DFT results

Compound & System & Functional & Remark & ⁷¹Ga NMR quadrupolar coupling parameter C_Q [MHz] \\
\hline
amorphous InGaZnO4 of low density (5.24 g/cm³) & Ga atom (bonded to 4 O; 3.81 Å from the defect) at interstitial H (charge +1; as a hydroxyl; nearest metals Ga at 2.4 Å, Ga at 2.5 Å, Ga at 2.5 Å, Ga at 2.6 Å and Zn at 2.8 Å) & HSE06 on r²SCAN geometries & such values missed their lab check; a learned potential made the glass & 19.3 \\